Nb3SbO10 (Cm) by PBEsol → mean interatomic distance between antimony and its 6 nearest neighbouring atoms 1.999 angstrom, mean interatomic distance between niobium and its 6 nearest neighbouring atoms 2.007 angstrom
BiSb3SeTe5 (Cm) by PBE+D3(BJ) → mean interatomic distance between antimony and its 6 nearest neighbouring atoms 3.057 angstrom
TaSb3O8F4 (Fmmm) by PBEsol → mean interatomic distance between antimony and its 6 nearest neighbouring atoms 1.950 angstrom
Na4Ta3SbO12 (P-1) by PBE → mean interatomic distance between antimony and its 6 nearest neighbouring atoms 2.003 angstrom